Task: estimate the r2SCAN result for Cd incorporated on the Si sublattice (Cd_Si) (site 1 of 8) in 24R-silicon carbide (doped with 4.17% cadmium).
Answer: net spin moment of the cell 2 μB and largest spin moment on one atom 0.316 μB

Task: estimate the rVV10 result for a neutral Ge vacancy defect (Vac_Ge) (site 1 of 2) in hexagonal Ge₃SiC₄ in P6̄m2, #187 (32-atom simulation cell) (remark: doubtful: the moment doesn't fit the electron count, so bands are partly filled on this k-mesh).
Answer: net spin moment of the cell 1.875 μB and largest spin moment on one atom 0.327 μB

Task: estimate the PBEsol result for a neutral C-on-N antisite in Rb2HgC4N4 in I41/amd (44-atom cell).
Answer: net spin moment of the cell 1 μB and largest spin moment on one atom 0.188 μB

Q: What does r2SCAN+D4 give for As incorporated on the Te sublattice (As_Te) (site 2 of 3) in rhombohedral Ba₄SrTe₅ in R3̄m, #166 (1/20 substitution)?
A: The net spin moment of the cell is 1 μB and the largest spin moment on one atom is 0.643 μB.

Task: estimate the PBEsol result for Ge incorporated on the As sublattice (Ge_As) in tetragonal K₂Ca₂PAs in P4mm, #99 (1/4 substitution).
Answer: net spin moment of the cell 1 μB and largest spin moment on one atom 0.400 μB

Q: What does r2SCAN give for Sc substituting for Ta in monoclinic LaTaO4 in P21/c (1 in 4)?
A: The net spin moment of the cell is 2 μB and the largest spin moment on one atom is 0.676 μB.

Q: What does r2SCAN+D3(BJ)-ATM give for Bi incorporated on the Te sublattice (Bi_Te) in orthorhombic SnTeS₄ in Pmn2₁, #31 (1/4 substitution) (remark: doubtful: the moment doesn't fit the electron count, so bands are partly filled on this k-mesh)?
A: The net spin moment of the cell is 0.532 μB and the largest spin moment on one atom is 0.074 μB.

Q: What does r2SCAN+rVV10 give for Cr incorporated on the Pt sublattice (Cr_Pt) (site 2 of 2) in monoclinic HfSnPt₂Se₈ in P2/m, #10 (1/4 substitution) (remark: doubtful: the moment doesn't fit the electron count, so bands are partly filled on this k-mesh)?
A: The net spin moment of the cell is 2.885 μB and the largest spin moment on one atom is 2.971 μB.

Q: What does PBEsol give for Te incorporated on the Ta sublattice (Te_Ta) in trirutile zinc tantalate (1/8 substitution) (remark: doubtful)?
A: The net spin moment of the cell is 0.332 μB and the largest spin moment on one atom is 0.064 μB.

Q: What does r2SCAN give for Pr substituting for La (site 1 of 2) in La2W2O9 in P-1 (1 in 4) (remark: doubtful)?
A: The net spin moment of the cell is 2 μB and the largest spin moment on one atom is 1.840 μB.

Task: estimate the HISS result for a neutral Te vacancy defect (Vac_Te) (site 3 of 5) in trigonal TiPt₄Se₅Te₅ in P3m1, #156 (45-atom simulation cell) (remark: doubtful).
Answer: net spin moment of the cell 0.477 μB

Task: estimate the BEEF-vdW result for a neutral Ca vacancy in CaZrF6 in Cmme (32-atom cell).
Answer: net spin moment of the cell 2 μB and largest spin moment on one atom 0.422 μB